Computed values

crystal & space group & case & theory & remark & average electron effective mass [m0] \\
\hline
MgPb$_{3}$S$_{4}$ & R$\bar{3}$m, No. 166 & - & OFR2 & - & 0.28 \\
InGaSe2 & Pmma & sheet, 2 layers & DFT (LDA) & - & 0.14 \\
In$_{2}$TeS & Pmn2$_{1}$, No. 31 & - & WC & - & 0.18 \\
HgPF$_{6}$Br & P1, No. 1 & atomically thin sheet, 1L & r²SCAN+D3(BJ) & - & 0.50 \\
In$_{3}$Al$_{2}$B$_{3}$P$_{8}$ & P222, No. 16 & - & DFT-r2SCAN & doubtful & 0.29 \\
KHfO$_{3}$ & C2/m, No. 12 & - & TASK & doubtful & 3.02 \\
Ba$_{2}$AlSiP & P2$_{1}$/m, No. 11 & - & DFT-r2SCAN & - & 0.42 \\
LiFeSn$_{2}$O$_{6}$ & R3, No. 146 & - & SCAN & doubtful & 3.52 \\
C$_{2}$N$_{2}$H$_{5}$Cl & Cmc2$_{1}$, No. 36 & atomically thin sheet, 1L & HISS & - & 2.87 \\
MgNiO$_{3}$ & R$\bar{3}$, No. 148 & - & DFT-r2SCAN & doubtful & 4.14 \\
Cd$_{5}$Se$_{4}$Te & I$\bar{4}$, No. 82 & - & DFT-r2SCAN & - & 0.09 \\
Cd$_{4}$As$_{5}$P$_{3}$ & P1, No. 1 & - & mTASK & doubtful & 0.30 \\
InAl$_{4}$As$_{2}$Sb$_{3}$ & Cm, No. 8 & - & DFT-PBEsol & doubtful & 0.25 \\
CdSnO$_{3}$ & R3c, No. 161 & - & GAM & - & 0.18 \\
Bi$_{2}$Sb$_{4}$S$_{3}$Te$_{6}$ & Cm, No. 8 & atomically thin sheet, 2L & r²SCAN+D3(BJ) & - & 0.17 \\
Na4In4As3P & P1 & - & DFT-r2SCAN & doubtful & 0.13 \\
InGa$_{5}$NP$_{4}$As & R3, No. 146 & - & DFT-HSE06 & - & 0.11 \\
AsSCl & P3m1 & - & DFT (LDA) & - & 0.48 \\
Sb$_{3}$AsSe$_{6}$ & P2$_{1}$/m, No. 11 & atomically thin sheet, 1L & HISS & - & 0.51 \\
Cr$_{2}$Se$_{2}$ClI & Pmm2, No. 25 & atomically thin sheet, 1L & rVV10 & doubtful & 0.35 \\
Sn$_{2}$PtS$_{6}$ & C2/m, No. 12 & atomically thin sheet, 2L & HSE12 & - & 0.63 \\
InAlS$_{3}$ & Cmc2$_{1}$, No. 36 & - & r²SCAN+D3(BJ) & - & 0.37 \\
HfSeHBr & R3m & sheet, 1 layer & HSE06+D3(BJ) & - & 0.35 \\
InGeTe$_{3}$ & P$\bar{3}$1m, No. 162 & atomically thin sheet, 1L & DFT-r2SCAN & - & 0.42 \\
AlGaSe$_{3}$ & Cc, No. 9 & - & PBEsol+D3(BJ) & - & 0.24 \\
Sr4BiBr5 & C2/m & - & HISS+SOC & - & 0.30 \\
Cs$_{2}$LiSb & Cmcm, No. 63 & - & DFT-PBEsol & - & 0.19 \\
Te$_{4}$Bi$_{3}$AsCl$_{4}$ & Cm, No. 8 & - & rev-vdW-DF2 & - & 0.27 \\
Gd$_{2}$ZrO$_{5}$ & Cmcm, No. 63 & - & DFT-r2SCAN & - & 0.59 \\
CaMg$_{3}$Ge$_{8}$O$_{20}$ & Pm, No. 6 & - & DFT-r2SCAN & - & 0.33 \\
In$_{3}$GaSb$_{2}$As$_{2}$ & Amm2, No. 38 & - & DFT-HSE06 & - & 0.03 \\
Bi$_{2}$Te$_{3}$ & Pnma, No. 62 & atomically thin sheet, 2L & r²SCAN+rVV10 & doubtful & 0.14 \\